Computed values

- BiNa₂Se₃TeY (No. 6): GGA-PBEsol theoretical bandgap 1.7 eV
- Pt₂Ti (No. 139): HSE theoretical bandgap 0.0 eV